According to r²SCAN+rVV10, laitakarite (Bi4Se3) [R-3m] has a phonon band center of 91 cm^-1, a Debye temperature from the first moment of the phonon density of states of 174 K, a largest phonon band gap of 0 cm^-1, a zero-point energy correction of 16.9 meV per atom and an isochoric specific heat capacity (298 K) of 0.160 J/g·K.
According to r2SCAN, triclinic Ba2C4N4O4 [#2] has a mean onsite force constant of the barium atoms of 89 N/m, a mean onsite force constant of the carbon atoms of 872 N/m, a mean onsite force constant of the oxygen atoms of 389 N/m and a mean onsite force constant of the nitrogen atoms of 583 N/m.
At the r2SCAN level, monoclinic As2BaGeO8 [#12] (at 300 K) shows a median speed of heat-carrying phonons along the lowest-κ direction of 1.7 km s⁻¹ and a median relaxation time of heat-carrying phonons along the lowest-κ direction of 4.9 ps.
At the r²SCAN+rVV10 level, orthorhombic SiSe2 [Ibam] shows a vibrational contribution to the free energy at 50 K of 39 meV per atom, a vibrational contribution to the free energy at 100 K of 34 meV per atom, a vibrational contribution to the free energy at 200 K of 13 meV per atom, a vibrational contribution to the free energy at 298 K of -18 meV per atom, a vibrational contribution to the free energy at 600 K of -153 meV per atom and a vibrational contribution to the free energy at 1000 K of -389 meV per atom.
At the r²SCAN + spin-orbit coupling level, orthorhombic Cd2SSe2Zn [#36] shows a σa/τ (undoped, 900 K) of 0.00059 ×10¹⁸ per Ω m s, a conductivity-to-relaxation-time ratio (undoped, b direction, 900 K) of 0.00056 ×10¹⁸ per Ω m s and an intrinsic c-axis conductivity per unit relaxation time (σc/τ) at T = 900 K of 0.00058 ×10¹⁸ per Ω m s.
According to r2SCAN, SrMg3Si2 [C2/m] (at 300 K) has a percentage ratio of third-order to harmonic forces under classical thermal sampling of 20, a percentage contribution of four-phonon processes to the scattering of heat-carrying phonons of 5 and a wave-like tunneling share of κL in percent of 12.
At the r2SCAN level, monoclinic O6Sb2W [#4] (at 300 K) shows a frequency below which phonons contribute 50% of κL of 49 cm^-1 and a frequency below which phonons contribute 90% of κL of 311 cm^-1.
At the HSE06 level, monoclinic GaO4VZn [#12] shows an electronic contribution to the dielectric constant of 4.02, an index of refraction of 2.01, a birefringence of 0.081, a reflectance R (hν < Eg) of 0.112 and an optical polarizability of 8.83 Å³ per formula unit.
According to r²SCAN+rVV10 and r²SCAN, monoclinic ClRhTe [#12] has a wavenumber of the most intense infrared band of 146 cm^-1, an infrared intensity IIR of the strongest IR-active phonon of 161 km/mol, a total infrared intensity of 402 km/mol and a maximum polar LO phonon wavenumber of 258 cm^-1.
At the HSE06 + spin-orbit coupling level, electrons in AgGeBO4 [I-4] shows a thermopower at 600 K for a doping level of 1e+18 cm⁻³ of -471 uV/K, a thermopower at 600 K for a doping level of 1e+19 cm⁻³ of -276 uV/K and a thermopower at 600 K for a doping level of 1e+20 cm⁻³ of -108 uV/K.
According to r²SCAN + spin-orbit coupling, electron transport in monoclinic Cd3O2S [#9] (remark: The undoped crystal's own electrons and holes change the coefficient by 10 μV/K or more up to 10¹⁸ per cm³ at 600 K and up to 10¹⁸ at 900 K, and the second set's often at heavier doping and lower temperature too. Those values hang on the gap, and on giving electrons and holes the same relaxation time. r2SCAN usually makes a gap too narrow. HSE06 gives these bands a gap of 1.14 eV) has a thermopower at 600 K for a doping level of 1e+18 cm⁻³ of -275 uV/K, a thermopower at 600 K for a doping level of 1e+19 cm⁻³ of -130 uV/K and a thermopower at 600 K for a doping level of 1e+20 cm⁻³ of -47 uV/K.
At the r²SCAN+rVV10 level, Li2CaBr4 [C2/m] shows an ω_max of 388 cm^-1, a highest zone-centre LO frequency of 388 cm^-1, a phonon band center of 159 cm^-1, a Debye temperature from the first moment of the phonon density of states of 305 K, a largest phonon band gap of 35 cm^-1 and a zero-point energy correction of 29.5 meV per atom.